tetragonal Ir3NiSi2 [P-4m2] by optB86b-vdW → average DOS within approximately ±0.4 eV of the Fermi level 0.626 states/eV per atom
rhombohedral Ti7Co6 [R-3m] by DFT (PBEsol) → V/N 12.9 Å³ per atom